With r²SCAN+SOC, we obtain for the (110) surface of Y2PtIn (space group P4/mmm) (5.0 Å film) a surface energy of 0.96 J/m2. With DFT-PBEsol, we obtain for a neutral Ru vacancy (V(Ru)) (next to 6 Ru and 8 Ta) in Ta₃Ru₄Cu (space group Pmmm, #47) (32-atom supercell, referenced to the pure elements) a formation energy of 2.02 eV. Calculations on ordered ZnS₀.₄Te₀.₆ (space group I-4m2, #119) with DFT-HSE06 yield a theoretical smallest direct gap of 2.060 eV. Calculations on a Pb₂HgS₂I₂(010) slab (space group C2/m, #12) (4.4 Å thick film) with HISS yield an ionization energy of 6.65 eV. With DFT-HSE06, we obtain for a P substitutional on O (P(O)) (2-fold site) in ordered Rb₁.₅Na₀.₅WO₄ (space group P-3m1, #164) (1-in-16 replacement) (remark: doubtful: it includes the strain energy of another functional's geometry) a substitution energy of 5.15 eV. With rMS-RPBEl, we obtain for Cu4Sn (space group P4/nbm) a density of states within about 0.4 eV of the Fermi level of 0.303 states/eV per atom. Calculations on Y2S2Te (space group Immm) with DFT-PBEsol (remark: doubtful: it relaxed to a cell whose proportions differ from the given one's by over 8%) yield a volume of 29.1 Å³/atom. With r²SCAN+D3(BJ), we obtain for Sn₃S₄Se₂ (space group C2/m, #12) (remark: doubtful) a mean electron effective mass of 0.41 m_e.